1. Sc2Co3Ni (R-3m): r2SCAN saturation magnetization 0.45 T, degree of spin polarisation at the Fermi energy -22 %
2. CoPtCu (P4/nmm): r2SCAN saturation magnetization 0.67 T, degree of spin polarisation at the Fermi energy -43 %
3. Co$_{2}$NiCu (R$\bar{3}$m, rhombohedral): r2SCAN saturation magnetization 1.16 T, degree of spin polarisation at the Fermi energy -68 %
4. Ruddlesden–Popper Sr$_{3}$Rh$_{2}$O$_{7}$: r2SCAN saturation magnetization 0.15 T, degree of spin polarisation at the Fermi energy -100 %
5. CoNi$_{5}$ (P4/mmm, tetragonal): r2SCAN saturation magnetization 1.01 T, degree of spin polarisation at the Fermi energy -73 %
6. Fe11Si (Cmmm): r2SCAN saturation magnetization 2.35 T, degree of spin polarisation at the Fermi energy -51 %
7. NaLiCr$_{2}$Se$_{4}$ (Imma, orthorhombic): r2SCAN saturation magnetization 0.45 T
8. NiIrZnGa (F$\bar{4}$3m, cubic): r2SCAN saturation magnetization 0.029 T, degree of spin polarisation at the Fermi energy 6 %
9. La3CoRh (P21/m): r2SCAN saturation magnetization 0.11 T, degree of spin polarisation at the Fermi energy 3 %
10. CaNiCoO(PO$_{4}$)$_{2}$ (Pm, monoclinic): r2SCAN+U saturation magnetization 0.036 T
11. AlW$_{4}$Se$_{8}$ (F$\bar{4}$3m, cubic): r2SCAN saturation magnetization 0.043 T
12. Pd$_{5}$Au$_{2}$ (C2/c, monoclinic): r2SCAN saturation magnetization 0.14 T, degree of spin polarisation at the Fermi energy -67 %
13. Ti$_{2}$VO$_{4}$ (Fdd2, orthorhombic): r2SCAN+U saturation magnetization 0.16 T
14. BaSr$_{3}$Au$_{2}$ (C2/m, monoclinic): r2SCAN saturation magnetization 0.010 T, degree of spin polarisation at the Fermi energy -9 %
15. Zr$_{2}$FeZn (P4/mmm, tetragonal): r2SCAN saturation magnetization 0.061 T, degree of spin polarisation at the Fermi energy 13 %
16. RbAg$_{2}$ZnF$_{8}$ (P$\bar{1}$, triclinic): r2SCAN saturation magnetization 0.061 T, degree of spin polarisation at the Fermi energy 100 %
17. Na$_{2}$LiTiCl$_{6}$ (P1, triclinic): r2SCAN+U saturation magnetization 0.052 T
18. Eu$_{3}$NpO$_{7}$ (P$\bar{1}$, triclinic): r2SCAN saturation magnetization 1.34 T, degree of spin polarisation at the Fermi energy 100 %
19. VMn$_{2}$Pd$_{5}$ (Pbam, orthorhombic): r2SCAN saturation magnetization 0.64 T, degree of spin polarisation at the Fermi energy -60 %
20. KEuPO$_{4}$ (Pnma, orthorhombic): r2SCAN saturation magnetization 0.83 T
21. Y$_{2}$Ni (C2/m, monoclinic): r2SCAN saturation magnetization 0.086 T, degree of spin polarisation at the Fermi energy 27 %
22. Ti$_{3}$TaNb$_{4}$ (Immm, orthorhombic): r2SCAN saturation magnetization 0.22 T, degree of spin polarisation at the Fermi energy 12 %
23. Nb$_{6}$PtAl (Pm$\bar{3}$, cubic): r2SCAN saturation magnetization 0.068 T, degree of spin polarisation at the Fermi energy 20 %
24. Li4UPu3Se8 (R-3m): r2SCAN saturation magnetization 0.54 T